Simulation summary

## alpha-aluminum oxide (space group R-3c, rhombohedral), iridium substitutional on aluminum, charge -1, spin 1/2, about C1 symmetry, nucleus: O with 3 Al at 1.78 to 1.93 Å and 1 Ir at 2.27 Å, 2.27 Å from the atom with the most spin
HSE results
Fermi contact hyperfine coupling a_iso of ¹⁷O: -110 MHz
axial component of the ¹⁷O hyperfine tensor, (A∥ − A_iso)/2: -20.0 MHz
¹⁷O quadrupole coupling constant: 2.25 MHz
asymmetry parameter of the electric-field-gradient (EFG) tensor: 0.59
site spin magnetisation (Voronoi-cell integration): 0.125 electrons
N_s↑ − N_s↓ in the atom's PAW sphere: 0.012 electrons

## monoclinic hafnia, defect pair of a barium substitutional on hafnium and a tin substitutional on hafnium, charge -1, spin 1/2, about C1 symmetry, nucleus: O with 1 Sn at 1.99 Å, 1 O at 2.04 Å, 2 Hf at 2.08 to 2.85 Å and 1 Ba at 2.48 Å, 2.04 Å from the atom with the most spin
DD-PBE0 on HSE06 geometries results
Fermi contact hyperfine coupling a_iso of ¹⁷O: -68.7 MHz
axial component of the ¹⁷O hyperfine tensor, (A∥ − A_iso)/2: -71.4 MHz
¹⁷O quadrupole coupling constant: 5.89 MHz
site spin magnetisation (Voronoi-cell integration): 0.423 electrons